Computed values

The Fe-F pair (Fe_Ga–F_N) in wurtzite gallium mononitride in P6_3mc (charge +1, spin 2, about Cs symmetry, nucleus: Ga with 4 N at 1.94 to 1.95 Å, 3.01 Å from the atom with the most spin, mean of 2 alike) was studied in r2SCAN on HSE06 geometries (remark: the isotropic part lacks core polarization; in a test radical the isotropic part was over 25% off the all-electron value), where its ⁶⁹Ga isotropic hyperfine coupling equals 9.69 MHz and its dipolar hyperfine coupling T(⁶⁹Ga) (A∥ = A_iso + 2T) equals 0.94 MHz. An oxygen divacancy (V_O–V_O) in monoclinic gallia (charge +1, spin 1/2, on the O site with 3 Ga at a mean 1.91 Å and the O site with 3 Ga at a mean 1.87 Å, about C1 symmetry, nucleus: Ga with 5 O at 1.90 to 2.03 Å, 3.57 Å from the atom with the most spin) was studied in HSE06 (remark: this charge is never the stable one; the isotropic part lacks core polarization), where its ⁶⁹Ga isotropic hyperfine coupling equals 183 MHz and its dipolar hyperfine coupling T(⁶⁹Ga) (A∥ = A_iso + 2T) equals 11.4 MHz.